Computed values

crystal & symmetry & system & theory & ionization energy [eV] \\
\hline
AlNbO$_4$ (011) surface & #13 & outermost layer O, subsurface Al, from the bulk band edges & r2SCAN meta-GGA & 7.17 \\
Rb$_2$ZnI$_4$ (010) surface & #11 & outermost layer I, subsurface Rb$_2$ZnI$_2$, from the bulk band edges & r2SCAN+rVV10 & 6.24 \\
BaGe2S5 & Fd-3m & (100) surface, ending in S over 2 S (out of Ge2S2), half a plane of Ba, 2 Ge (out of Ge2S2) and 4 S, from the bulk band edges & HSE06 hybrid DFT & 7.46 \\
barium tetragermanate-type BaSi$_4$O$_9$ (10$\bar{1}$0) surface & #150 & outermost layer O, subsurface SiO, from the bulk band edges & r2SCAN meta-GGA & 8.25 \\